## low-density a-InGaZnO₄ (ρ = 4.75 g/cm³), In atom (neighbours O at 2.10, 2.11, 2.15, 2.17 and 2.29 Å; nearest metal Zn at 3.02 Å; 2.97 Å from the defect) at interstitial H (charge +1; as a hydroxyl; nearest metals Ga at 2.5 Å, In at 2.8 Å, In at 2.9 Å, In at 3.0 Å and In at 3.0 Å)
HSE06 ΔSCF on r²SCAN geometries results
remark: not checked against measurements; a learned potential made the glass; includes a lasting rearrangement of the glass; without the cell's charged background, about 0.2 eV higher per unit of positive charge
core-level In 3d binding-energy shift (relative to its element's mean in the defect-free film): 0.53 eV

## bixbyite In₂O₃ (#206), yttrium at the indium position, charge 0, on the In site with 6 O at 2.13 to 2.23 Å, atom: In with 6 O at 2.13 to 2.23 Å, 5.1 Å from the defect
PBEsol ΔSCF on r²SCAN geometries results
remark: such values missed their lab check, which had only other elements
core-level In 3d binding-energy shift (relative to the same site in the perfect crystal): -0.03 eV
core-level In 3d binding-energy shift (relative to the mean over In's sites in the perfect crystal): -0.02 eV

## amorphous 3:2:1 indium-gallium-zinc oxide, In atom (neighbours O at 2.12, 2.15, 2.21 and 2.28 Å; H at 1.73 Å; nearest metal In at 3.28 Å; 1.73 Å from the defect) at interstitial H (charge -1; as H on metal; nearest metals In at 1.7 Å, Zn at 2.8 Å, In at 3.1 Å, Ga at 3.2 Å and Ga at 3.2 Å)
r²SCAN ΔSCF results
remark: not checked against measurements; a learned potential made the glass; usually not the lowest form at this charge; without the cell's charged background, about 0.2 eV higher per unit of positive charge
core-level In 3d binding-energy shift (relative to its element's mean in the defect-free film): -0.44 eV

## amorphous ternary oxide containing indium and zinc in a mole ratio of 1 to 5, In atom (with a share of the trapped electrons; neighbours O at 2.19, 2.22, 2.26 and 2.26 Å; nearest metal Zn at 2.78 Å; 1.53 Å from the defect) at an O vacancy (charge 0; the missing O was bonded to 3 In and 2 Zn; nearest metals In at 1.5 Å, Zn at 2.2 Å, Zn at 2.3 Å, In at 2.6 Å and In at 2.6 Å)
LAK ΔSCF on r²SCAN geometries results
remark: not checked against measurements; a learned potential made the glass
core-level In 3d binding-energy shift (relative to its element's mean in the defect-free film): -0.47 eV

## amorphous 2:1:3 indium-gallium-zinc oxide, In atom (neighbours O at 2.13, 2.13, 2.20, 2.20 and 2.58 Å; H at 1.88 Å; nearest metal In at 3.16 Å; 1.88 Å from the defect) at an O vacancy holding two H (charge 0; as two H on metals; the missing O was bonded to 1 In and 2 Zn; nearest metals Zn at 2.2 Å, In at 2.2 Å, Zn at 2.4 Å, In at 2.9 Å and Zn at 3.2 Å)
r²SCAN ΔSCF results
remark: not checked against measurements; a learned potential made the glass
core-level In 3d binding-energy shift (relative to its element's mean in the defect-free film): 0.13 eV

## amorphous In-Ga-Zn oxide (In:Ga:Zn = 1:3:2), In atom (with a share of the trapped electrons; neighbours O at 2.08, 2.15, 2.25 and 2.36 Å; nearest metal In at 2.91 Å; 1.89 Å from the defect) at an O vacancy (charge 0; the missing O was bonded to 2 In, 1 Ga and 1 Zn; nearest metals In at 1.8 Å, In at 1.9 Å, Ga at 2.2 Å, Zn at 2.5 Å and Ga at 3.6 Å)
LAK ΔSCF on r²SCAN geometries results
remark: not checked against measurements; a learned potential made the glass
core-level In 3d binding-energy shift (relative to its element's mean in the defect-free film): -0.39 eV

## amorphous 1:1:2 indium-gallium-zinc oxide, In atom (with a share of the trapped electrons; neighbours O at 2.12, 2.16, 2.19 and 2.48 Å; nearest metal Zn at 2.58 Å; 1.81 Å from the defect) at an O vacancy (charge 0; the missing O was bonded to 3 In and 1 Zn; nearest metals In at 1.8 Å, Zn at 1.8 Å, In at 2.2 Å, In at 2.9 Å and Zn at 3.7 Å)
HSE06 ΔSCF on r²SCAN geometries results
remark: not checked against measurements; a learned potential made the glass
core-level In 3d binding-energy shift (relative to its element's mean in the defect-free film): -0.16 eV

## amorphous 2:1:1 indium-gallium-zinc oxide, In atom (neighbours O at 2.02, 2.10, 2.12, 2.14 and 2.17 Å; nearest metal Ga at 3.11 Å), pristine, quenched model 2
r²SCAN ΔSCF results
remark: not checked against measurements; a learned potential made the glass
core-level In 3d binding-energy shift (relative to its element's mean in the defect-free film): -0.22 eV

## amorphous 2:2:1 indium-gallium-zinc oxide, In atom (neighbours O at 2.06, 2.07, 2.14, 2.15, 2.37 and 2.45 Å; nearest metal Ga at 2.97 Å), pristine, quenched model 6
LAK ΔSCF on r²SCAN geometries results
remark: not checked against measurements; a learned potential made the glass
core-level In 3d binding-energy shift (relative to its element's mean in the defect-free film): -0.07 eV

## amorphous 2:1:2 indium-gallium-zinc oxide, In atom (with a share of the trapped electrons; neighbours O at 2.04, 2.18 and 2.19 Å; nearest metal Zn at 2.56 Å; 1.87 Å from the defect) at an O vacancy (charge 0; the missing O was bonded to 2 In and 2 Zn; nearest metals Zn at 1.8 Å, In at 1.9 Å, Zn at 2.2 Å, In at 2.5 Å and In at 2.9 Å)
HSE06 ΔSCF on r²SCAN geometries results
remark: not checked against measurements; a learned potential made the glass; it may ionize in a larger cell
core-level In 3d binding-energy shift (relative to its element's mean in the defect-free film): -0.78 eV

## amorphous In-Ga oxide (In:Ga = 3:1), metal atom (of those within 4 Å) whose 1s level changes most at an O vacancy (charge +2)
HSE06 ΔSCF on r²SCAN geometries results
remark: not checked against measurements; a learned potential made the glass; without the cell's charged background, about 0.2 eV higher per unit of positive charge; some sites include a lasting rearrangement of the glass
core-level In 3d binding-energy shift (relative to its element's mean in the defect-free film, mean over the 7 sites where it's bonded to 5 O): 0.23 eV
core-level In 3d binding-energy shift (relative to its element's mean in the defect-free film, mean over the 3 sites where it's bonded to 6 O): 0.36 eV

## amorphous 1:2:1 indium-gallium-zinc oxide, In atom (neighbours O at 2.06, 2.09, 2.12, 2.17 and 2.37 Å; nearest metal Zn at 2.86 Å; 3.92 Å from the defect) at an O vacancy (charge +2; the missing O was bonded to 1 In and 2 Ga; nearest metals In at 1.8 Å, Ga at 1.9 Å, Ga at 2.2 Å, Ga at 3.5 Å and Zn at 3.7 Å)
r²SCAN ΔSCF results
remark: not checked against measurements; a learned potential made the glass; includes a lasting rearrangement of the glass; without the cell's charged background, about 0.2 eV higher per unit of positive charge
core-level In 3d binding-energy shift (relative to its element's mean in the defect-free film): -0.14 eV

## amorphous ternary oxide containing indium and gallium in a mole ratio of 2 to 1, In atom (neighbours O at 2.03, 2.12, 2.14, 2.14, 2.48 and 2.52 Å; nearest metal Ga at 3.16 Å; 2.4 Å from the defect) at interstitial H (charge +1; as a hydroxyl; nearest metals Ga at 2.4 Å, In at 2.4 Å, Ga at 2.6 Å, Ga at 2.6 Å and In at 2.8 Å)
r²SCAN ΔSCF results
remark: not checked against measurements; a learned potential made the glass; includes a lasting rearrangement of the glass; without the cell's charged background, about 0.2 eV higher per unit of positive charge
core-level In 3d binding-energy shift (relative to its element's mean in the defect-free film): 0.24 eV

## amorphous 5:1:3 indium-gallium-zinc oxide, In atom (neighbours O at 2.12, 2.15, 2.16, 2.21 and 2.31 Å; H at 1.88 Å; nearest metal In at 3.02 Å; 1.88 Å from the defect) at an O vacancy holding two H (charge 0; as two H on metals; the missing O was bonded to 3 In and 1 Zn; nearest metals In at 1.9 Å, In at 2.5 Å, In at 2.5 Å, Zn at 2.6 Å and In at 3.6 Å)
HSE06 ΔSCF on r²SCAN geometries results
remark: not checked against measurements; a learned potential made the glass
core-level In 3d binding-energy shift (relative to its element's mean in the defect-free film): -0.64 eV

## amorphous 3:1:1 indium-gallium-zinc oxide, In atom (with a share of the trapped electrons; neighbours O at 2.16, 2.20, 2.25 and 2.27 Å; nearest metal In at 2.78 Å; 1.99 Å from the defect) at an O vacancy holding one H (charge -1; as H on metal; the missing O was bonded to 3 In; nearest metals In at 1.8 Å, In at 2.0 Å, In at 2.5 Å, Zn at 2.6 Å and In at 3.6 Å)
HSE06 ΔSCF on r²SCAN geometries results
remark: not checked against measurements; a learned potential made the glass; metals trap two of the electrons, and in HSE06 such forms are almost never as stable as charge +1; without the cell's charged background, about 0.2 eV higher per unit of positive charge
core-level In 3d binding-energy shift (relative to its element's mean in the defect-free film): -0.32 eV

## amorphous In-Ga-Zn oxide (In:Ga:Zn = 3:1:2), In atom (with a share of the trapped electrons; neighbours O at 2.11, 2.18 and 2.29 Å; nearest metal Zn at 2.67 Å; 4.36 Å from the defect) at interstitial H (charge -1; as a hydroxyl; nearest metals Ga at 2.3 Å, In at 2.7 Å, In at 2.7 Å, Zn at 3.1 Å and In at 3.2 Å)
LAK ΔSCF on r²SCAN geometries results
remark: not checked against measurements; a learned potential made the glass; metals trap two of the electrons, and in HSE06 such forms are almost never as stable as charge +1; includes a lasting rearrangement of the glass; without the cell's charged background, about 0.2 eV higher per unit of positive charge
core-level In 3d binding-energy shift (relative to its element's mean in the defect-free film): -0.30 eV

## amorphous ternary oxide containing indium and gallium in a mole ratio of 1 to 2, metal with a share of the trapped electrons at an O vacancy (charge 0)
r²SCAN ΔSCF results
remark: not checked against measurements; a learned potential made the glass; some sites include a lasting rearrangement of the glass
core-level In 3d binding-energy shift (relative to its element's mean in the defect-free film, mean over 8 sites where that is In): -0.33 eV
core-level In 3d binding-energy shift (relative to its element's mean in the defect-free film, lowest of 8 sites where that is In): -0.72 eV
core-level In 3d binding-energy shift (relative to its element's mean in the defect-free film, highest of 8 sites where that is In): 0.01 eV
scatter (1σ) of the core-level In 3d binding-energy shift (over 8 sites where that is In): 0.24 eV
core-level In 3d binding-energy shift (relative to its element's mean in the defect-free film, mean over the 3 sites where it's bonded to 3 O): -0.18 eV
core-level In 3d binding-energy shift (relative to its element's mean in the defect-free film, mean over the 4 sites where it's bonded to 4 O): -0.37 eV

## amorphous 4:2:3 indium-gallium-zinc oxide, In atom (with a share of the trapped electrons; neighbours O at 2.04, 2.13, 2.21 and 2.25 Å; nearest metal In at 2.81 Å; 2.24 Å from the defect) at an O vacancy (charge 0; the missing O was bonded to 4 In; nearest metals In at 2.2 Å, In at 2.2 Å, In at 2.4 Å, In at 2.4 Å and In at 3.1 Å)
HSE06 ΔSCF on r²SCAN geometries results
remark: not checked against measurements; a learned potential made the glass
core-level In 3d binding-energy shift (relative to its element's mean in the defect-free film): -0.31 eV

## amorphous 10:1:1 indium-gallium-zinc oxide, In atom (neighbours O at 2.02, 2.09, 2.10 and 2.11 Å; nearest metal Zn at 3.36 Å; 2.11 Å from the defect) at an O vacancy (charge +2; the missing O was bonded to 3 In; nearest metals In at 2.1 Å, In at 2.3 Å, In at 2.5 Å, In at 2.9 Å and In at 3.4 Å)
r²SCAN ΔSCF results
remark: not checked against measurements; a learned potential made the glass; without the cell's charged background, about 0.2 eV higher per unit of positive charge
core-level In 3d binding-energy shift (relative to its element's mean in the defect-free film): 0.66 eV

## amorphous 2:3:1 indium-gallium-zinc oxide, In atom (with a share of the trapped electrons; neighbours O at 2.07, 2.14, 2.16 and 2.21 Å; nearest metal Ga at 2.68 Å; 2.1 Å from the defect) at an O vacancy holding one H (charge -1; as H on metal; the missing O was bonded to 1 In and 2 Ga; nearest metals Ga at 1.8 Å, Ga at 1.8 Å, In at 2.1 Å, Ga at 3.6 Å and Ga at 3.6 Å)
LAK ΔSCF on r²SCAN geometries results
remark: not checked against measurements; a learned potential made the glass; it may ionize in a larger cell; metals trap two of the electrons, and in HSE06 such forms are almost never as stable as charge +1; without the cell's charged background, about 0.2 eV higher per unit of positive charge
core-level In 3d binding-energy shift (relative to its element's mean in the defect-free film): -0.64 eV

## amorphous Al2O3 on bixbyite In2O3(001), In atom (bonded to 5 O at 2.08 to 2.25 Å; 2.5 Å from the defect's centre; 0.7 Å into the bixbyite In2O3 from the interface) at an O vacancy with added 2 F (charge 0; 0.8 Å into the amorphous Al2O3 from the interface) in a stack
r²SCAN ΔSCF on HSE06 geometries results
remark: atoms' shifts narrowly missed their lab check; one small model of the interface; includes a wider rearrangement of the stack
core-level In 3d binding-energy shift (relative to the same atom without the defect): 0.36 eV

## amorphous InGaZnO₄ capped with amorphous Al₂O₃, In atom (bonded to 3 O at 2.11 to 2.31 Å and 1 Al at 2.87 Å; 2.0 Å from the defect's centre; 0.9 Å into the amorphous InGaZnO4 from the interface) at an O vacancy (charge 0; 0.4 Å into the amorphous Al2O3 from the interface) in a stack
PBEsol ΔSCF on HSE06 geometries results
remark: atoms' shifts narrowly missed their lab check; one small model of the interface; includes a wider rearrangement of the stack
core-level In 3d binding-energy shift (relative to the same atom without the defect): -0.79 eV
initial-state part of the In 3d shift (relative to the same atom without the defect): -0.34 eV
final-state (screening) part of the In 3d shift (relative to the same atom without the defect): -0.45 eV

## amorphous ternary oxide containing indium and zinc in a mole ratio of 2 to 1, In atom (with a share of the trapped electrons; neighbours O at 2.16, 2.16 and 2.18 Å; nearest metal Zn at 2.70 Å; 1.69 Å from the defect) at an O vacancy (charge 0; the missing O was bonded to 2 In and 2 Zn; nearest metals In at 1.7 Å, Zn at 2.2 Å, In at 2.4 Å, Zn at 2.6 Å and Zn at 3.3 Å)
HSE06 ΔSCF on r²SCAN geometries results
remark: not checked against measurements; a learned potential made the glass
core-level In 3d binding-energy shift (relative to its element's mean in the defect-free film): -0.11 eV

## amorphous In₃GaZn₂O₈ capped with amorphous HfO₂, In atom (bonded to 4 O at 2.04 to 2.12 Å; 6.2 Å into the amorphous In3GaZn2O8 from the interface) in a stack
HSE06 ΔSCF results
remark: atoms' shifts narrowly missed their lab check; one small model of the interface
core-level In 3d binding-energy shift (relative to the mean line inside the amorphous In3GaZn2O8): -0.10 eV

## amorphous In-Ga-Zn oxide (In:Ga:Zn = 1:1:4), In atom (neighbours O at 2.04, 2.15, 2.16, 2.23 and 2.38 Å; nearest metal Zn at 3.08 Å; 2.85 Å from the defect) at interstitial H (charge +1; as a hydroxyl; nearest metals In at 2.5 Å, Zn at 2.5 Å, Zn at 2.5 Å, Zn at 2.7 Å and In at 2.8 Å)
HSE06 ΔSCF on r²SCAN geometries results
remark: not checked against measurements; a learned potential made the glass; includes a lasting rearrangement of the glass; without the cell's charged background, about 0.2 eV higher per unit of positive charge
core-level In 3d binding-energy shift (relative to its element's mean in the defect-free film): 0.11 eV

## amorphous 4:1:1 indium-gallium-zinc oxide, In atom (neighbours O at 2.11, 2.17, 2.25, 2.25 and 2.38 Å; H at 1.87 Å; nearest metal In at 3.23 Å; 1.8 Å from the defect) at an O vacancy holding one H (charge -1; as H on metal; the missing O was bonded to 4 In; nearest metals In at 1.8 Å, In at 2.0 Å, In at 2.6 Å, In at 2.8 Å and In at 3.4 Å)
HSE06 ΔSCF on r²SCAN geometries results
remark: not checked against measurements; a learned potential made the glass; it may ionize in a larger cell; metals trap two of the electrons, and in HSE06 such forms are almost never as stable as charge +1; without the cell's charged background, about 0.2 eV higher per unit of positive charge
core-level In 3d binding-energy shift (relative to its element's mean in the defect-free film): 0.16 eV

## amorphous InGaZnO₄ capped with amorphous SiO₂, In atom (bonded to 5 O at 1.98 to 2.43 Å; 3.3 Å from the defect's centre; 0.7 Å into the amorphous SiO2 from the interface) at an O vacancy (charge 0; 1.3 Å into the amorphous InGaZnO4 from the interface) in a stack
HSE06 ΔSCF results
remark: atoms' shifts narrowly missed their lab check; one small model of the interface; includes a wider rearrangement of the stack
core-level In 3d binding-energy shift (relative to the same atom without the defect): 0.51 eV

## amorphous In-Ga-Zn oxide (In:Ga:Zn = 1:3:6), In atom (with a share of the trapped electrons; neighbours O at 2.07, 2.14 and 2.23 Å; nearest metal Zn at 2.59 Å; 2.91 Å from the defect) at interstitial H (charge -1; as a hydroxyl; nearest metals Zn at 2.4 Å, Zn at 2.7 Å, In at 2.7 Å, In at 2.7 Å and In at 2.8 Å)
LAK ΔSCF on r²SCAN geometries results
remark: not checked against measurements; a learned potential made the glass; metals trap two of the electrons, and in HSE06 such forms are almost never as stable as charge +1; includes a lasting rearrangement of the glass; without the cell's charged background, about 0.2 eV higher per unit of positive charge
core-level In 3d binding-energy shift (relative to its element's mean in the defect-free film): -0.06 eV

## amorphous ternary oxide containing indium and zinc in a mole ratio of 1 to 1, In atom (neighbours O at 2.09, 2.14, 2.14, 2.18, 2.34 and 2.48 Å; nearest metal Zn at 2.98 Å), pristine, quenched model 2
r²SCAN ΔSCF results
remark: not checked against measurements; a learned potential made the glass
core-level In 3d binding-energy shift (relative to its element's mean in the defect-free film): -0.24 eV

## In-terminated InP(001)/Al₂O₃ heterostructure, In atom (bonded to 1 H at 1.74 Å, 1 O at 2.14 Å and 2 P at 2.56 to 2.63 Å; 0.5 Å into the InP from the interface) in a stack
HSE06 ΔSCF results
remark: atoms' shifts narrowly missed their lab check; one small model of the interface
core-level In 3d binding-energy shift (relative to the mean line inside the InP): -0.31 eV